MnAuTe4 [P2/m], gold-197 Mössbauer spectra; r2SCAN+rVV10; quadrupole splitting (Au) 2.61 mm/s; field gradient Vzz (Au) 24.1 ×10²¹ V/m²; field gradient's asymmetry (Au) 0.36
Ca3IrC4 [C2/m], iridium-193 Mössbauer spectra; DFT-r2SCAN; quadrupole splitting (Ir) -9.86 mm/s; field gradient Vzz (Ir) -63.7 ×10²¹ V/m²; field gradient's asymmetry (Ir) 0.14
BaIrSn2Ge [I4mm], iridium-193 Mössbauer spectra; DFT-r2SCAN; quadrupole splitting (Ir) -0.27 mm/s; field gradient Vzz (Ir) -1.78 ×10²¹ V/m²; field gradient's asymmetry (Ir) 0.00
Ru2Ir [Pnma], iridium-193 Mössbauer spectra; DFT-r2SCAN; quadrupole splitting (Ir) -0.22 mm/s; field gradient Vzz (Ir) -1.43 ×10²¹ V/m²; field gradient's asymmetry (Ir) 0.20
Zr2IrSi2 [P4/mbm], 193Ir Mössbauer spectrum; DFT-r2SCAN; quadrupole splitting (Ir) -1.40 mm/s; field gradient Vzz (Ir) -9.06 ×10²¹ V/m²; field gradient's asymmetry (Ir) 0.00
NiIrSn4 [P4/mmm], 193Ir Mössbauer spectrum; DFT-r2SCAN; quadrupole splitting (Ir) 0.73 mm/s; field gradient Vzz (Ir) 4.72 ×10²¹ V/m²; field gradient's asymmetry (Ir) 0.00
LaIrAsF [P4/nmm], 193Ir Mössbauer spectrum; DFT-r2SCAN; quadrupole splitting (Ir) -1.31 mm/s; field gradient Vzz (Ir) -8.52 ×10²¹ V/m²; field gradient's asymmetry (Ir) 0.00
Sm2MgIrO6 [P21/c], 193Ir Mössbauer spectrum; DFT-r2SCAN; quadrupole splitting (Ir) -4.58 mm/s; field gradient Vzz (Ir) -29.5 ×10²¹ V/m²; field gradient's asymmetry (Ir) 0.23
Ca2AuGa2 [C2/m], gold-197 Mössbauer spectra; DFT-r2SCAN; quadrupole splitting (Au) 2.07 mm/s; field gradient Vzz (Au) 19.1 ×10²¹ V/m²; field gradient's asymmetry (Au) 0.39
InIrF6 [C2/m], iridium-193 Mössbauer spectra; r2SCAN+rVV10; quadrupole splitting (Ir) 1.40 mm/s; field gradient Vzz (Ir) 8.87 ×10²¹ V/m²; field gradient's asymmetry (Ir) 0.38
CaMgAuGa [C2/m], gold-197 Mössbauer spectra; DFT-r2SCAN; quadrupole splitting (Au) 1.45 mm/s; field gradient Vzz (Au) 12.0 ×10²¹ V/m²; field gradient's asymmetry (Au) 0.95
MnRhIrGa [F-43m], iridium-193 Mössbauer spectra; DFT-r2SCAN; quadrupole splitting (Ir) 0.18 mm/s; field gradient Vzz (Ir) 1.16 ×10²¹ V/m²; field gradient's asymmetry (Ir) 0.00